formula; system; theory; remark; result
antiphase boundary on (1 0 0) with displacement vector 1/3[0 0 1] in C11b WSi2; -; PBEsol with spin–orbit coupling + Landauer transport; "the same calculation in r2SCAN missed its lab check on pure metals' clean boundaries; sensitive to the cell, as the crystal has few channels"; "resistance-area product 8.56 fΩ m²; mean electron reflection probability 52.9 %; Landauer conductance divided by cross-sectional area 0.06180 ×10¹⁵ S/m²"
bare Ru(0001) surface; ordered monolayer of the phosphonic acid C10H6F17O3P (R-PO(OH)2 → RPO3* + H2, R = 1H,1H,2H,2H-perfluorodecyl), 3.17 molecules per nm², 2 per cell; rev-vdW-DF2; "this kind of calculation missed its lab check; such tilts were far too large"; average tail tilt angle from the surface normal 36 degrees
amorphous oxide of In and Zn in the atomic ratio 5:1; "O atom (bonded to 3 In and 1 Zn; 2.93 Å from the defect) at an O vacancy holding one H (charge +1; as H on metal; the missing O was bonded to 3 In; nearest metals In at 2.1 Å, In at 2.3 Å, In at 2.5 Å, In at 3.1 Å and In at 3.2 Å)"; LAK on r2SCAN geometries; "such values missed their lab check; a learned potential made the glass"; oxygen-17 quadrupolar coupling C_Q 3.73 MHz
H-terminated Si(110) (apart from the reaction site); band of the rock of SiH2 bonded to Cl and Ge (one mode per cell) at the reacting site after the step SiH2Cl2(g) → SiH2Cl* + Cl* (at two bonded surface atoms (bare Ge and bare Ge)), 1.3 nm² cell; DFT (PBEsol); "not checked against measurements; the product may have lower forms; rough, from few k-points"; infrared intensity per cell, sum of the two in-plane polarizations 0.4 km/mol
cubic Y2O3; oxygen divacancy (V_O–V_O), charge +1, spin 1/2, about C2 symmetry, nucleus: Y with 5 O at 2.18 to 2.30 Å, 3.62 Å from the atom with the most spin, mean of 2 alike; hybrid DFT (HSE06); "hardly checked against measurements for such a metal; the orbital term is left out, and may be large; the isotropic part lacks core polarization"; "A_iso(⁸⁹Y) -26.9 MHz; Y-89 axial HFCC b (A∥ = a_iso + 2b) -4.58 MHz"
reaction ring-C6* → chain-C6* on Al/Co-terminated CoAl(110); chain-C6: a chain of bare carbon atoms, ring-C6: a ring of bare carbon atoms; rev-vdW-DF2; -; "d(C–C) at the saddle point for the bond being cleaved 1.97 Å; ν‡ (magnitude of the imaginary frequency, fixed slab) 471 cm^-1; Q_ads^TS (Bader, net) -2.70 e; ΔZPE‡ (forward) -0.06 eV"
amorphous InGaZnO4; "O atom (bonded to 1 In and 3 Zn; 3.26 Å from the defect) at interstitial H (charge -1; as a hydroxyl; nearest metals Zn at 2.3 Å, In at 2.4 Å, Zn at 2.4 Å, Zn at 2.5 Å and Zn at 2.8 Å)"; HSE06 on r2SCAN geometries; "such values missed their lab check; a learned potential made the glass; it may ionize in a larger cell; metals trap two of the electrons, and in HSE06 such forms are almost never as stable as charge +1; includes a lasting rearrangement of the glass; the sign means little, as η is near 1"; oxygen-17 quadrupolar coupling C_Q 2.72 MHz
Hf–Hf pair (neutral atoms, isolated); lowest electronic state found, relative to the separate atoms; scalar-relativistic LDA; "not checked against measurements; lacks spin-orbit coupling, which matters here"; "interaction energy ΔE_int at 1.8 Å 1.461 eV; interaction energy ΔE_int at 2 Å -2.092 eV; interaction energy ΔE_int at 2.2 Å -3.470 eV"
amorphous Si3N4 with 4.3 NH2 and 4.3 NH per nm²; "trichloro(cyclopentadienyl)hafnium adsorbed on a full inhibitor layer of acetic acid (bound by AcOH + NH2* → C2H3O2* + NH3; 4.3 per nm²), less one molecule per cell,, 1.16 nm² cell"; transition-state theory on HSE06-D3(BJ)//r2SCAN+rVV10; "not checked against measurements; one patch of a glass that a learned potential made; the slab has a lower form; with estimated vibrations"; "Arrhenius desorption activation energy of the intact molecule at 250 °C 1.54 eV; common logarithm of k_des in s⁻¹ for the molecularly adsorbed species leaving intact at 150 °C 1.2; common logarithm of k_des in s⁻¹ for the molecularly adsorbed species leaving intact at 250 °C 4.7; common logarithm of k_des in s⁻¹ for the molecularly adsorbed species leaving intact at 350 °C 7.1"
the reaction SiHCl* → SiCl* + H* on Mo/Si-terminated tetragonal MoSi2(110); -; optB88-vdW//rev-vdW-DF2; "the same calculation in rev-vdW-DF2 missed its lab check; the path may rise further; the barrier may be far too high, as the path may not begin at the reactant's lowest pose; only an estimate, as no saddle converged"; activation barrier relative to the adsorbed reactant 0.47 eV
the gas-phase dissociative ionization e⁻ + TiCpF3 → TiCpF2 + F⁺ + 2 e⁻; -; B2GP-PLYP-D3(BJ)//ωB97X-D3(BJ); not checked against measurements; minimum energy thermochemically required for the reaction at 0 K 22.74 eV
interstitial hydrogen in amorphous indium gallium zinc oxide (In:Ga:Zn = 1:1:2); charge -1, as a hydroxyl whose O is bonded to Ga at 1.85 Å, Zn at 1.97 Å, with the next O 1.65 Å from H; DFT (r2SCAN); "a learned potential made the glass; this method's wavenumbers just missed their lab check"; "harmonic vibrational frequency of the O-H stretch 3085 cm^-1; O-H bond length 0.996 Å; net charge on H by Bader partitioning 0.62 e"
otherwise H-terminated Si0.75Ge0.25(001)-(2×1), coherently strained to Si (−1.0% strain); "reaction Ge2H6(g) → GeH3* + GeH3* (dissociative adsorption; GeH3 goes to the Ge atom and GeH3 to the Si atom) at the two atoms of one dimer (bare Si and bare Ge), 2.36 nm² cell"; rev-vdW-DF2//r2SCAN+rVV10; "not checked against measurements; one random arrangement of the alloy; other bonds change too; the product isn't quite the equation's"; reaction energy from separated reactants to product -0.95 eV
*SiH3SiHSiH3 → *SiH3SiH + *SiH3 on the Si-terminated (111) facet of C54-TiSi2; -; harmonic transition-state theory on RPBE//rev-vdW-DF2; the saddle has no imaginary mode on a rigid slab; "log10(k_f/s⁻¹) at 200 °C 5.6; log10(k_f/s⁻¹) at 300 °C 6.4; log10(k_f/s⁻¹) at 400 °C 7.0; 300 °C reverse rate constant per site at unit coverages, log10(k/s⁻¹) 5.4"
CH3 on low-cristobalite SiO2(101) with OSiMe3 and OH densities of 2.4 and 2.4 per nm², respectively; coverage 0.61 per nm², intact; HSE06-D3//r2SCAN+rVV10; "not checked against measurements; distant slab atoms move, so it may depend on the cell's size; one of several forms of this termination; at best metastable, as a reacted form is lower in r2SCAN+rVV10"; adsorbate binding energy E_b (more negative = stronger binding) -0.24 eV
a shorted capacitor of tetragonal (P4mm) BaTiO3 (001) between Al(001) electrodes; 16 cation planes thick, ending in TiO2 below and BaO above, fcc Al strained to fit the film, abrupt single-domain model, polarized away from the top interface, planes counted from the interface that the polarization points away from; r2SCAN+rVV10; "not checked against measurements; an electrode reconstructed"; "out-of-plane polar shift between the cation and anion sublattices at cation layer 1 0.51 Å; out-of-plane polar shift between the cation and anion sublattices at cation layer 2 0.19 Å; out-of-plane polar shift between the cation and anion sublattices at cation layer 3 0.17 Å; out-of-plane polar shift between the cation and anion sublattices at cation layer 4 0.17 Å; out-of-plane polar shift between the cation and anion sublattices at cation layer 5 0.14 Å; out-of-plane polar shift between the cation and anion sublattices at cation layer 6 0.15 Å"